DFT results

Al on Si's site in SiTeS (space group P21/c) was studied in the study of a defect (r2SCAN+rVV10, against HSE06's band edges, with one trapped carrier's self-interaction removed), where its mid-gap defect formation energy in the most favourable chemical-potential limit equals 0.44 eV. Within r2SCAN+rVV10, Ag$_{2}$PbSe$_{2}$S (space group Cmc2$_{1}$) is found to have a D$_{calc}$ of 6.25 g/cm³, an energy relative to the most stable decomposition products of 164 meV atom⁻¹ and a cohesive energy of 3.12 eV atom⁻¹. Within r²SCAN, BaPd$_{2}$Zn$_{2}$ (110) (space group I4/mmm) is found to have a surface formation energy of 0.84 J m-2. Within r2SCAN+rVV10, Ba$_{3}$Pt$_{4}$Sb$_{4}$ (011) (space group Immm) is found to have a surface formation energy of 0.66 J m-2. Within r²SCAN, the point defect N$_{i}$ in Nb$_{10}$C$_{7}$ (space group C2/m) is found to have a N binding energy (one added atom) of 2.46 eV, an effective volume of one added nitrogen atom of 0.2 Å3 and a total magnetic moment of the cell with one extra N atom relative to the pristine cell of 0.00 μB. Ca2Ir2Zn (space group Immm) was studied in r²SCAN, where its E$_{form}$ equals -0.49 eV atom⁻¹. Within HSE, Sb(PO4)(OH) (space group P-1) is found to have a computed electronic band gap of 3.45 eV. The (10-10) surface of Ti3Rh2Cd3 (space group P-62m) was studied in r²SCAN, where its surface formation energy equals 1.51 J m-2.